Calculated properties

bare RuAl(110), Cl atom (in Cl3OW; bonded to W, and to Ru of the surface) of reacted WOCl4 (split into Cl3OW (on Al and Ru) and Cl (on Al and Ru)), coverage 1.00 per nm² by r2SCAN ΔSCF on r2SCAN+rVV10 geometries (remark: not checked against measurements; other products may be lower) → BE(Cl 2p3/2) + Φ(adsorbate-free surface) − BE(Cl 2p3/2, Cl bonded to W in WOCl4 gas) -2.15 eV, initial-state contribution to the Cl 2p3/2 core-level shift relative to Cl bonded to W in gas-phase WOCl4, with the work function of the adsorbate-free surface added 0.36 eV, final-state contribution to the Cl 2p3/2 core-level shift relative to Cl bonded to W in gas-phase WOCl4, with the work function of the adsorbate-free surface added -2.51 eV